First-principles data

Within DFT-r2SCAN, Cs1 Mn1 O8 Se2 [C2/m] is found to have an effective electron mass in the b direction of 0.89 m0.

KInGe2O6 [C2/c] was studied in DFT-r2SCAN, where its m_e* at 14° from the (100) plane normal equals 0.34 m0, its effective electron mass in the b direction equals 0.35 m0 and its electron effective mass along a direction 14° from [001] equals 0.37 m0.

C₃H₉Cl₃GaOP [Cc] was studied in r2SCAN+rVV10, where its m_e* at 14° from a equals 0.73 m0, its electron effective mass at 14° from c* equals 0.80 m0 and its effective electron mass in the b direction equals 0.81 m0.

K2SnF6 [P42/mnm] was studied in DFT-r2SCAN, where its in-plane electron effective mass m*_ab equals 0.75 m0 and its electron effective mass along [001] equals 0.73 m0.

Within DFT-r2SCAN, Mg3 O4 Zn1 [Cm] is found to have an effective electron mass in the b direction of 0.33 m0, an electron effective mass m_e* along the a direction of 0.34 m0 and a m_e* (⊥ ab) of 0.35 m0.

Ca1 F5 Mn1 [C2/c] was studied in r2SCAN+U, where its effective electron mass in the b direction equals 2.7 m0 and its electron m* at 13° relative to [101] equals 42 m0.

Within r2SCAN+rVV10, Ca1 Cl6 Cs1 Tl1 [P312] is found to have an in-plane electron effective mass m*_ab of 1.5 m0 and an electron effective mass along [001] of 1.6 m0.

Ba2 S4 Th1 [Pbam] was studied in r2SCAN+rVV10, where its electron effective mass along [001] equals 0.55 m0, its electron effective mass m_e* along the a direction equals 0.78 m0 and its effective electron mass in the b direction equals 1.0 m0.